Task: estimate the r²SCAN+rVV10 result for GeO (Cmce).
Answer: crystal density 5.038 g/cc, average nearest-neighbour interatomic distance 1.934 Å, lattice constant a 4.445 Å, lattice parameter b 4.736 Å, c-axis lattice parameter 11.10 Å and mean distance between the germanium site and the 4 closest atoms 2.143 Å

Task: estimate the r2SCAN meta-GGA result for CSi2O6 (C222, No. 21).
Answer: crystal density 2.635 g/cc, average nearest-neighbour interatomic distance 1.475 Å, lattice constant a 4.878 Å, lattice parameter b 8.100 Å, c-axis lattice parameter 5.237 Å and mean distance between the carbon site and the 4 closest atoms 1.372 Å

Task: estimate the DFT-LDA result for NiCuAl2 (P4/mmm).
Answer: density of states N(E) averaged over approximately EF ± 0.2 eV 0.216 states/eV per atom and average electron speed at the Fermi level 10.02 10⁵ m/s

Q: What does r2SCAN meta-GGA give for ordered Sn0.25Ge0.25Si0.5O2 (P3, No. 143) (under an applied pressure of 4 GPa)?
A: The effective mass of electrons is 0.56 mₑ.

Q: What does GFN1-xTB (tight binding) give for In2GaAl2P5 (R3m)?
A: The lowest zone-center optical phonon frequency (negative if imaginary) is 37.81 cm^-1.

Q: What does AM05 give for GaScAl2O6 (Pmma) (Pmma order with 67% unlike pairs) (remark: doubtful: it includes the strain energy of another functional's geometry)?
A: The E − E(Imm2 ordering) is 12.85 meV/atom.

Task: estimate the r2SCAN meta-GGA result for ordered NiGe0.5Si0.5 (P2_1/m, No. 11).
Answer: density of states N(E) averaged over approximately EF ± 0.2 eV 0.296 states/eV per atom

Q: What does r2SCAN meta-GGA give for ordered GaP0.5As0.5 (P3m1, No. 156) (17% unlike-species pairs, P3m1 ordering)?
A: The cell volume per atom is 21.5 A^3/atom.

Q: What does DFT (PBE) give for Na2KCl3 (Immm, No. 71)?
A: The cell volume per atom is 26.3 A^3/atom.

Q: What does r²SCAN0 give for tetragonal TiPbO3 (P4mm, No. 99) ((110)-plane biaxial strain: +2%)?
A: The calculated bandgap is 3.94 eV.

Q: What does PW91 give for Na2Te (Fm-3m, No. 225) (+0.8% [111] uniaxial strain)?
A: The strain energy per atom is 0.131 meV/atom and the uniaxial stress (+ tensile, − compressive) is 0.238 GPa.

Task: estimate the DFT (PBE) result for MgZn2SeTe2 (P3m1).
Answer: B0 42 GPa

Q: What does PET-OMAD-S (machine-learned potential) give for ordered CdS0.75Se0.25 (P-43m, No. 215) (+1% [110] uniaxial strain)?
A: The strain energy per atom is 0.347 meV/atom and the uniaxial stress (+ tensile, − compressive) is 0.443 GPa.

Task: estimate the PET-OMat-S (machine-learned potential) result for rutile SnO2 (P4_2/mnm, No. 136) (-1% [001] uniaxial strain).
Answer: lowest zone-center optical phonon frequency (negative if imaginary) -90.21 cm^-1

Q: What does DFT (PBE) give for Zn3SSeTe (Imm2, No. 44)?
A: The hole conductivity effective mass (directional harmonic mean) is 0.230 mₑ.

Q: What does optB86b-vdW give for Nb2LaKO6 (P4/mmm, No. 123)?
A: The density of states N(E) averaged over approximately EF ± 0.2 eV is 0.296 states/eV per atom.

Task: estimate the PBE+U result for NiCrCoO4 (Imma, No. 74).
Answer: magnetic moment per atom 0.14 μB/atom

Q: What does PBE+D3(BJ) give for Cd5ZnS6 (R3) (-1% biaxial strain in the (0001) plane)?
A: The hole conductivity effective mass (directional harmonic mean) is 0.360 mₑ.

Q: What does r2SCAN meta-GGA give for Ag3In2Sn (P4/mmm)?
A: The lattice constant a is 3.115 Å, the c-axis lattice parameter is 12.92 Å, the crystal density is 8.901 g/cc, the average nearest-neighbour interatomic distance is 3.051 Å, the d_min(Ag–first shell) is 3.036 Å and the longest Ag bond length in the first coordination shell is 3.158 Å.

Task: estimate the r²SCAN+rVV10 result for ReSn2WS8 (P3m1, No. 156).
Answer: density of states N(E) averaged over approximately EF ± 0.4 eV 0.180 states/eV per atom

Task: estimate the DFT (PBE) result for CoTi (P-6m2, No. 187).
Answer: density of states N(E) averaged over approximately EF ± 0.2 eV 1.329 states/eV per atom and average electron speed at the Fermi level 2.265 10⁵ m/s

Task: estimate the DFT (PBEsol) result for ZrMnO3 (R-3, No. 148).
Answer: cell volume per atom 12.0 A^3/atom

Task: estimate the optB88-vdW result for Ti2CS2 (I4/mmm, No. 139) ((001)-plane biaxial strain: +0.5%).
Answer: strain energy per atom 0.967 meV/atom and avg. in-plane stress (+ = tension) 1.588 GPa

Task: estimate the DFT (PBE) result for wurtzite ZnO.
Answer: lowest zone-center optical phonon frequency (negative if imaginary) 88.36 cm^-1

Task: estimate the r2SCAN meta-GGA result for AlFeLa2O6 (P4/mmm, No. 123) (remark: doubtful).
Answer: magnetic moment per atom 0.25 μB/atom

Q: What does r²SCANh give for AlN (P-6m2, No. 187)?
A: The calculated bandgap is 1.39 eV.
In the lab, AlN (hexagonal) shows a band gap of 6.2 eV (300 K, direct).

Task: estimate the HSE06@PBE result for AlGa5As6 (P3m1, No. 156) (-1.6% [1-100] uniaxial strain).
Answer: calculated smallest valence-to-conduction band gap at the same k-point 0.952 eV

Task: estimate the PBEsol+D3 result for Al3Ga2InP6 (Cm, No. 8) (-1.6% [001] uniaxial strain).
Answer: hole conductivity effective mass (directional harmonic mean) 0.280 mₑ

Task: estimate the WC result for LiAgH2O2 (Pm, No. 6).
Answer: density of states N(E) averaged over approximately EF ± 0.2 eV 0.037 states/eV per atom

Task: estimate the GFN1-xTB (tight binding) result for In4P3As (Amm2) (-2% uniaxial strain along [001]).
Answer: cell volume per atom 26.8 A^3/atom

Q: What does PET-OMAD-S (machine-learned potential) give for Cr2InAgO8 (I-4, No. 82) ((001)-plane biaxial strain: +0.8%)?
A: The cell volume per atom is 11.3 A^3/atom.

Q: What does r2SCAN meta-GGA give for PbHfSrBaO6 (F-43m, No. 216) (lattice parameters set to BaSrHfTiO6 values)?
A: The average nearest-neighbour interatomic distance is 2.168 Å and the mean distance between the lead site and the 6 closest atoms is 2.059 Å.